Task: estimate the DFT (PBEsol) result for Ta2Te3 (C2/m).
Answer: theoretical band gap 0.0 eV

Q: What does DFT (r2SCAN) give for a neutral Li interstitial in In₈PAs₆Sb (Fmm2) (32-atom cell)?
A: The maximum host-atom displacement is 0.098 angstrom.

Q: What does PBEsol+D3(BJ) give for the (010) surface of InGaP2 (Cm) (8.0 Å film)?
A: The electron affinity (EA) is 4.0 eV.

Task: estimate the hybrid DFT (HSE06) result for BaPdCuGa₂(110) (P4/nmm) (6.5 Å film).
Answer: electron work function 3.0 eV

Task: estimate the hybrid DFT (HSE06) result for a (010) film of Ag5Sn (about 9 Å thick ({110} on the underlying cubic axes), with Au for the outermost Ag).
Answer: near-Fermi-level density of states (DOS, window half-width ≈ 0.2 eV) 0.222 states/eV per atom

Task: estimate the MACE-MPA-0 (machine-learned potential) result for Bi₂SO₆(001) (C2/c) (7.8 Å film).
Answer: surface energy σ 0.4 J/m²

Task: estimate the rVV10 result for a 2D slab of ordered HfS₁.₅Se₀.₅ (P2₁/m) (2 layers).
Answer: E_vac − E_VBM 6.1 eV

Task: estimate the optB88-vdW result for Pt-site Ir (4-fold site) in Pd₃Pt₂NiGe₃ (Pm) (1 in 8) (remark: doubtful: it includes the strain energy of another functional's geometry).
Answer: energy of substitution 0.6 eV

Q: What does DFT (r2SCAN) give for CsAlSe₂(100) (C2/c) (10.6 Å film)?
A: The electron affinity (EA) is 2.0 eV.

Q: What does DFT (r2SCAN) give for As-site Sn (site 2 of 2) in Ti₃Ni₄As₄ (I-42m) (1 in 12)?
A: The a is 5.613 angstrom, the c-axis lattice parameter is 11.06 angstrom, the avg. dopant–NN distance (4 neighbors) is 2.543 angstrom and the atomic volume change ΔΩ/Ω0 is 1.468 %.

Q: What does hybrid DFT (HSE06) give for Mg₆AuGa(100) (I4/mmm) (12.3 Å film) (remark: doubtful: it includes the strain energy of another functional's geometry)?
A: The surface energy σ is 0.6 J/m².

Q: What does DFT (r2SCAN) give for the (110) surface of TiNb2Mo (F-43m) (9.1 Å film)?
A: The electron work function is 4.5 eV.

Task: estimate the DFT (PBEsol) result for the (010) surface of TiNbRu3Al (Amm2) (8.6 Å film).
Answer: surface energy σ 2.7 J/m²

Q: What does hybrid DFT (HSE06) give for HfPdGa₂(100) (Pnma) (13.0 Å film)?
A: The theoretical band gap is 0.0 eV.

Q: What does hybrid DFT (HSE06) give for cubic TiS₂ (Fd-3m)?
A: The theoretical largest spacing between adjacent energy levels near the Fermi level is 0.252 eV and the theoretical E_LUMO − E_HOMO is 0.252 eV.
When TiS2 (1T, P-3m1) is measured, the band gap is 0.17 eV.

Q: What does DFT (PBEsol) give for GdTlSe₂ (R-3m)?
A: The magnetization M is 1.8 μB per atom.